Pd$_{3}$Ni$_{4}$ (R3m), Mn incorporated on the Ni sublattice (site 4 of 4), 25% Mn
functional: DFT-PBEsol
remark: doubtful
average DOS within approximately ±0.4 eV of the Fermi level: 1.483 states/eV per atom
net spin magnetisation per cell: 6.513 μ_B
max. atomic spin moment m$_{s}$: 3.287 μ_B

HfTiRh6In4 (Amm2)
functional: BLYP
calculated band-gap energy: 0.00 eV

AuGa$_{5}$Te$_{8}$ (C2), neutral Te interstitial, 56-atom cell, from the pure elements
functional: DFT-PBEsol
defect formation energy: 1.59 eV

cadmium cyanamide(11$\bar{2}$0) (R$\bar{3}$m), 8.8 Å film
functional: r²SCAN+D3(BJ)
conduction band minimum below the vacuum level: 2.54 eV